Simulation summary

- tetragonal Co$_2$NiAl$_3$ (space group P4/mmm, tetragonal): AM05+SOC density of states within about 0.2 eV of the Fermi energy 0.600 states/eV per atom
- Fe7NiN2 (space group I4/mmm): rev-vdW-DF2 density of states within about 0.2 eV of the Fermi energy 0.870 states/eV per atom, spin polarisation in the vicinity of the Fermi level -34.66 %, largest local magnetic moment (spin contribution) 2.942 Bohr magnetons
- tetragonal La$_2$YGe (space group P4/mmm, tetragonal): HSE12+SOC density of states within about 0.2 eV of the Fermi energy 0.740 states/eV per atom, average v$_F$ 4.526 10⁵ m/s
- Hf3TiGe2 (space group Fmm2): rev-vdW-DF2 density of states within about 0.2 eV of the Fermi energy 0.434 states/eV per atom
- BaAg2Sn3 (space group P6/mmm): HSE06 density of states within about 0.2 eV of the Fermi energy 0.301 states/eV per atom, shear modulus (VRH average) 20.12 GPa, modulus of elasticity (Hill average) 53.35 GPa, single-crystal elastic constant C11 87.01 GPa, single-crystal elastic constant C12 31.57 GPa, single-crystal elastic constant C13 29.90 GPa
- Nb3Mo3CuAl (space group R3): LDA density of states within about 0.2 eV of the Fermi energy 1.053 states/eV per atom
- rhombohedral CoNi$_3$ (space group R$\bar{3}$m, rhombohedral): r2SCAN density of states within about 0.2 eV of the Fermi energy 1.056 states/eV per atom, average v$_F$ 3.474 10⁵ m/s, spin polarisation in the vicinity of the Fermi level -73.85 %, largest local magnetic moment (spin contribution) 1.954 Bohr magnetons; vs experimental value: CoNi3 (Fm-3m): ordered moment 1.9 μB (for Co, neutron diffraction)
- monoclinic Ge$_7$C (space group Cm, monoclinic): HSE06 density of states within about 0.2 eV of the Fermi energy 0.029 states/eV per atom